DFT results

rhodium metal (space group Fm-3m, cubic), Ru impurity on the (111) surface, unreconstructed, with the B step (close-packed, with a triangular microfacet), on the vicinal (332) surface with terraces 12.3 Å wide, one Ru per 8.0 Å of step, with Ru in place of a step-edge Rh atom / LDA on rescaled PBEsol geometries / magnetic moment of Ru: 0.0 μB